DFT-r2SCAN gives the (110) face of Bi2 Ge1 O5 (space group Cmc21) (Bi-terminated, with O and O beneath) a mean of the two principal surface stresses (tension positive) of -0.5 N/m.
DFT-r2SCAN predicts that the (11-20) face of Ga2 Ni1 Rh3 (space group P-3m1) (Ga2 Ni1 Rh3-terminated, with Ga2 Ni1 Rh3 beneath) has a mean of the two principal surface stresses (tension positive) of 3.1 N/m.